First-principles data

amorphous Ga-Zn oxide (Ga:Zn = 1:2), O atom (neighbours Zn at 1.91 Å (which has 3 O), Zn at 1.93 Å (4 O), Zn at 1.98 Å (4 O), Zn at 2.02 Å (4 O); 3.24 Å from the defect) at an O vacancy (charge +1; the missing O was bonded to 4 Zn; nearest metals Zn at 1.8 Å, Zn at 2.0 Å, Zn at 2.1 Å, Ga at 2.9 Å and Zn at 3.0 Å) / DFT (r2SCAN) (remark: a learned potential made the glass; this form is never the stable one in HSE06) / Ns↑ − Ns↓ in the atom's PAW sphere 0.002 electrons / p component of the local spin magnetization in the PAW sphere 0.038 electrons
cyclo[C(CH3)(SiCl)CHCHCHCH]* → MeCp* + SiCl* on Si-terminated PtSi(011) (b < a < c) / optB88-vdW//rev-vdW-DF2 (remark: the same calculation in rev-vdW-DF2 missed its lab check; the surface itself rearranges; no saddle, as the path falls straight to the products) / barrier along the proposed path, relative to the adsorbed reactant 0.70 eV
3C-silicon carbide (F-43m), C self-interstitial, 3C polytype, charge 0, spin 1, about D2d symmetry, nucleus: C with 1 C at 1.37 Å and 2 Si at 1.78 Å, part of the defect and with the most spin, mean of 2 alike / r²SCAN on HSE06 geometries / atomic spin population (Voronoi partitioning) 0.689 electrons
amorphous indium-zinc oxide (1:5 In:Zn), Zn atom (bonded to 4 O; 2.93 Å from the defect) at an O vacancy holding two H (charge 0; as two H on metals; the missing O was bonded to 1 In and 3 Zn; nearest metals Zn at 2.0 Å, Zn at 2.1 Å, In at 2.4 Å, Zn at 2.6 Å and Zn at 2.6 Å) / DFT (r2SCAN) (remark: not checked against measurements; a learned potential made the glass; with the core hole its sign may differ) / Zn 1s BE shift (initial state only) vs. mean Zn BE of the defect-free film 0.28 eV / Zn 1s binding energy shift without final-state effects, relative to the same atom in the absence of the defect -0.01 eV
amorphous Al2O3 with 7.2 OH per 100 Å² of surface, reaction O-[C4H12NSi]* + MoF6 → O-MoF5* + [C4H12NSi]F at a full inhibitor layer of bis(dimethylamino)dimethylsilane (bound by SiMe2(NMe2)2 + H* → SiC4H12N* + C2H7N; 1.8 per nm²), less one molecule per cell,, 1.11 nm² supercell / HSE06-D3(BJ)//r²SCAN+rVV10 (remark: not checked against measurements; one patch of a glass that a learned potential made; other bonds change too; the slab has a lower form) / ΔEr for forming the adsorbed products from the non-interacting reactants -1.57 eV / overall reaction energy, separated reactants to separated products -0.88 eV
wurtzite AlN (P63mc), Y on Al's site, in its lowest form at each charge / DD-r²SCAN (remark: not checked against measurements) / lowest eigenvalue of the elastic dipole tensor in charge state +1, with the Fermi level at the VBM (positive for lattice expansion) 14.8 eV / intermediate principal value of the elastic dipole tensor (positive = expansive) for charge state +1, Fermi level at the VBM 15.8 eV / largest principal value of the elastic dipole tensor in charge state +1 with the Fermi level at the VBM (positive for lattice expansion) 19.9 eV
gaseous As2H4, name: diarsane / CCSD(T)//ωB97X-D3(BJ) / vertical ionization energy 9.06 eV / adiabatic ionization energy 8.78 eV
otherwise H-terminated Si(001)-(2×1), reaction PH2C(CH3)3(g) → PHC(CH3)3* + H* (dissociative adsorption) at neighbouring atoms of two dimers in one row (bare Si and bare Si), 2.36 nm² surface cell / HSE06-D3(BJ)//r²SCAN+rVV10 (remark: not checked against measurements) / reactant adsorption energy (negative if bound) -1.76 eV / energy of reaction, from isolated reactants to product -2.84 eV
non-crystalline In–Ga–Zn oxide with [In]:[Ga]:[Zn] = 4:1:1, O atom (bonded to 3 In and 1 Zn; 2.86 Å from the defect) at an O vacancy holding one H (charge -1; as H on metal; the missing O was bonded to 2 In and 1 Ga; nearest metals In at 1.7 Å, In at 1.8 Å, In at 2.1 Å, In at 3.0 Å and In at 3.6 Å) / HSE06 on r²SCAN geometries (remark: such values missed their lab check; a learned potential made the glass; it may ionize in a larger cell; metals trap two of the electrons, and in HSE06 such forms are almost never as stable as charge +1) / nuclear quadrupole coupling constant C_Q of ¹⁷O 3.14 MHz
the reaction Al(hfac)(CH3)* → Al(hfac)* + CH3* on Rh(211), hfac: hexafluoroacetylacetonate / rev-vdW-DF2 (remark: this method missed its lab check) / ETS − EIS, with the adsorbed reactant as initial state 0.04 eV
Mo-site N in free-standing MoSi2N4 single layer / r²SCAN+rVV10 with spin–orbit coupling (remark: such values missed their lab check) / (1+/0) thermodynamic transition level above the valence band edge 0.05 eV / (1+/0) thermodynamic transition level below the conduction band edge 1.85 eV / charge-state transition energy E(+1/0) on the absolute vacuum scale -5.42 eV / (0/1−) thermodynamic transition level above the valence band edge 1.06 eV / (0/1−) thermodynamic transition level below the conduction band edge 0.84 eV / charge-state transition energy E(0/-1) on the absolute vacuum scale -4.41 eV
an extra Sb atom in amorphous Si2N2O, charge 0, mean over cells' lowest sites / PBEsol on r²SCAN geometries (remark: not checked against measurements; a learned potential made the glass; the guest binds to a flaw of the glass in some cells; the glass settled further in some cells) / dissolution energy relative to bulk Sb 2.62 eV / solution energy relative to a free antimony atom -0.48 eV
cyclo[CCCH2CH2CH(O)CH]* → CCH2CH2CH(O)CHC* on Ru(0001) / RPBE//rev-vdW-DF2 (remark: not checked against measurements) / reaction energy at infinite separation of the adsorbed species -0.84 eV
SiF3N(CH3)2* → SiF2N(CH3)2* + F* on the Si-terminated CoSi2(111) surface / rev-vdW-DF2 (remark: not checked against measurements) / reaction energy at infinite separation of the adsorbed species -0.72 eV
cation-terminated In0.5Ga0.5As(001)/Al2O3 heterostructure, Ga atom (bonded to 3 As at 2.38 to 2.44 Å; 3.2 Å from the defect's centre; 3.9 Å into the In0.5Ga0.5As from the interface) at an As vacancy (charge +1; 1.9 Å into the In0.5Ga0.5As from the interface) in a stack / PBEsol ΔSCF on HSE06 geometries (remark: atoms' shifts narrowly missed their lab check; one small model of the interface; the alloy is an ordered stand-in) / Ga 2p chemical shift relative to the same atom in the absence of the defect 0.39 eV / Ga 2p initial-state shift referenced to the same atom without the defect 0.46 eV / screening part of the defect-induced Ga 2p core-level shift (same atom, with vs. without the defect) -0.07 eV
CH2 adsorbed on a bare TiN(100) slab, molecularly adsorbed at 0.86 per nm² / r²SCAN+rVV10 / shortest interfacial C-Ti bond, adsorbate C to substrate Ti 2.16 Å / shortest interfacial C-N bond, adsorbate C to substrate N 1.46 Å / maximum change in C–H bond length upon adsorption 0.032 Å
Cu (Fm-3m), in uniaxial strain normal to (100), lateral lattice held / DFT (r2SCAN) (remark: past the first instability in r2SCAN) / tensile Cauchy stress σ at a strain of 30% 26.7 GPa / tensile Cauchy stress σ at a strain of 33% 26.9 GPa / tensile Cauchy stress σ at a strain of 36% 26.8 GPa / tensile Cauchy stress σ at a strain of 39% 26.5 GPa / tensile Cauchy stress σ at a strain of 42% 25.9 GPa
(111) SrF2, ligand transfer F* + Si(CH3)4 → CH3* + SiF(CH3)3, which hands CH3 to a top Sr atom (originally bonded to 7 F), 1.29 nm² surface cell / RPBE//r²SCAN+rVV10 (remark: not checked against measurements) / reactant adsorption energy before reaction (negative means binding) 0.18 eV / overall reaction energy, separated reactants to separated products 1.64 eV / E(adsorbed products) − E(separated reactants) 1.69 eV / E_des of the gaseous product -0.05 eV
adsorbed Cl monomer on clean W2N(001) in the tetragonal β-Mo2N-type phase / transition-state theory on rev-vdW-DF2 (remark: the same calculation in r2SCAN+rVV10 missed its lab check on barriers; the surface is metastable, as it has a lower form; only a scale, as the barrier is under 3 kT) / single-path hopping rate in the most favorable direction at 400 °C 3.6e+11 s⁻¹
the gas-phase dissociative electron attachment e⁻ + SnMe(NH2) → SnMe + NH2⁻ / r²SCAN-D4//ωB97X-D3(BJ) (remark: not checked against measurements) / thermochemical reaction threshold ΔE(0 K) 2.59 eV
aqueous-phase ligand exchange equilibrium [Co(NH3)4(H2O)2]³⁺ + NH3 ⇄ [Co(NH3)5(H2O)]³⁺ + H2O / ωB97M-V/SMD//B3LYP-D4 with 12 explicit outer waters (remark: this method missed its lab check; the method's mean absolute error on like measurements is 1.8 log units) / common logarithm of the equilibrium binding constant at 25 °C 5.8 / ΔG° of reaction at 25 °C -32.9 kJ mol⁻¹
the gas-phase protolysis Al(CH3)3 + N2H4 → Al(NH2NH)(CH3)2 + CH4 / ωB97X-D3(BJ) / bond length r(Al–C) (reactant 1, reacting bond) 1.96 Å / Al–C Mayer bond order in the first reactant (reacting bond) 1.05 / Hirshfeld charge of Al in the first reactant 0.59 e / R_H–N (reacting bond in reactant 2) 1.02 Å / BO_Mayer(H–N) of the reacting bond in reactant 2 0.99
aqueous-phase [CuF(H2O)2], T-shaped, singlet / B3LYP-D4/C-PCM with no outer waters / Cu–F bond distance 1.858 Å / shortest bond distance between copper and an aqua ligand 1.955 Å / longest Cu–O(aqua) distance 2.493 Å
aqueous-phase reaction of HF, aided by H3O⁺, with the silicon nitride model compound Si(NHSiH3)2(NH2)-NH2 to break the Si–N bond, 3 further explicit waters, etchant at 1 mol/L, its parts already together, a second alternative to the lowest path found, associative path / ωB97M-V/SMD//B3LYP-D4 (remark: this method missed its lab check; rough, as a constrained structure stands in for a saddle; ωB97M-V's Si-N barriers are far below those from measured etch rates) / Δ‡G at 25 °C (greatest increase from the reactants or any preceding local minimum) 37.7 kJ mol⁻¹
α-germanium telluride (R3m), Br-for-Te substitution / r²SCAN+rVV10 / Bader charge of the Br atom in charge state +1 -0.52 e
gas-phase dissociative electron attachment e⁻ + SnMe3(vinyl) → SnMe3⁻ + C2H3 / PBE0-D3(BJ)//ωB97X-D3(BJ) (remark: not checked against measurements) / thermochemical reaction threshold ΔE(0 K) 1.72 eV
interstitial O in amorphous In-Ga-Zn oxide (In:Ga:Zn = 1:2:1), at a site where it rests at charge 0 as a peroxide ion, with O bonded to Zn at 2.03 Å, In at 2.17 Å, and O bonded to In at 2.18 Å, In at 2.25 Å, In at 2.52 Å, Fermi level at the conduction band minimum, against ½O2 / DD-PBE0 (remark: a learned potential made the glass; not checked against measurements, and a related check on crystals missed; a single hole may be bound too weakly; one site in one model) / formation energy in charge state -1 -0.98 eV
N-doped m-ZrO2 (P21/c), 6.25% of anion sites substituted, with 3.12% compensating O vacancies, no external stress, supercell composition Zr32O58N4 / DFT (PBEsol) (remark: not checked against measurements) / mean high-frequency relative permittivity 5.47
a free-standing (-101) film of 8 cation layers cut from monoclinic (P21/c) ZrO2, 1×2 cell, bare / one-shot HSE06 on r²SCAN+rVV10 orbitals and geometries (remark: not checked against measurements) / specific surface energy (mean of both faces) 1.36 J m⁻² / E_rel (reference: bulk monoclinic P21/c) 376.2 meV per cation
a-InGaZnO4 functionalized with OH at 6.9 groups/nm², surface O atom (bonded to Ga and In, and to Ga of the adsorbate; 0.4 Å below the adsorbate-free surface's top heavy atom) beside the adsorbed product of the step O-GaEt2* + H2O → O-GaEt(OH)* + C2H6 (earlier: GaEt3 binds at O-H and loses Et as C2H6), adsorption density 0.86 nm⁻² / r²SCAN ΔSCF on r²SCAN+rVV10 geometries (remark: its lab check passed, but had no case like this; one small patch, and a learned potential made the glass; the surface is metastable, as it has a lower form; the product may have lower forms) / EB(O 1s) (adsorbate-free surface E_vac = 0, calibrated to one experimental line) 534.99 eV / O 1s BE shift from the substrate signal 0.45 eV / O 1s initial-state shift vs. the substrate line 0.06 eV / final-state contribution to the O 1s core-level shift relative to the substrate peak 0.39 eV
a shorted capacitor of wurtzite Al0.67Sc0.33N (0001) between Al-ended RhAl(001) electrodes, 8 cation planes thick, ordered alloy with zigzag chains of the rarer cation, CsCl-type RhAl strained to fit the film, abrupt single-domain model / r²SCAN+rVV10 (remark: this method missed its lab check; the electrode is strained by up to 5.3%; includes any change in the interface's bonding) / electron barrier change ΔΦn upon polarization switching (away from the electrode minus toward it) -1.12 eV / thick-film-scaled change in the interfacial barrier EC − EF on ferroelectric switching (P away from minus toward the electrode) -1.03 eV / effective screening length -0.043 Å
an isolated pair of neutral Al and Se atoms, lowest electronic state found, classical scattering by the repulsive part of the potential, by centre-of-mass energy / scalar-relativistic Hartree-Fock (remark: not checked against measurements; the basis may hold a barely bound electron too tightly) / diffusion cross section at 1000 eV 0.955 Å² / diffusion cross section at 3000 eV 0.437 Å²